First-principles data

Crystal & Symmetry & Method & Nearest-neighbour Ni–Ni distance [Å] & Ni–Ir nearest-neighbor distance [Å] \\
\hline
Ni$_{5}$Ir & Cm, no. 8 & r2SCAN meta-GGA & 2.45 & 2.51 \\